Calculated properties

HSE06 gives a neutral Sc vacancy (site 1 of 2) in Y2Sc3GaN6 [C2/m] (36-atom cell) (remark: doubtful: the moment doesn't fit the electron count, so bands are partly filled on this k-mesh) a theoretical maximum gap around the Fermi energy of 1.016 eV, a theoretical HOMO-LUMO gap of 0.000 eV, a net μ_spin per cell of 2.5 μB and a maximum atom-resolved spin moment of 0.417 μB.

r²SCAN gives the (010) surface of Zr2TiC2 [C2/m] (4.7 Å film) a density of states within about 0.2 eV of the Fermi energy of 0.688 states/eV per atom.

HSE06 predicts that the (110) surface of MnCoGa [I4mm] (6.3 Å film) (remark: doubtful) has a work function Φ of 4.47 eV.

HISS gives the (100) face of Ag2AuSn [I-4m2] (thickness t = 4.3 Å) (remark: doubtful) a density of states within about 0.2 eV of the Fermi energy of 0.289 states/eV per atom.

HSE06 gives the (010) face of AsRhTe [P21/c] (thickness t = 12.3 Å) a theoretical minimum direct energy gap of 0.483 eV.

MS-B86bl predicts that PTeU [I4/mmm] (remark: doubtful: it includes the strain energy of another functional's geometry) has an enthalpy of formation of -0.61 eV/atom.

r²SCAN gives RbSc5Se8 [C2/m] (remark: doubtful) an effective mass of electrons of 0.89 m_0.

GFN1-xTB (tight binding) gives a Br_{Se} center in NbSeTi [P4/nmm] (1 out of 8) a density of states within about 0.4 eV of the Fermi energy of 2.571 states/eV per atom.